First-principles data

[PBEsol] hexagonal Hf3Mn3GaSb2 (P-62m): calculated band gap = 0.00 eV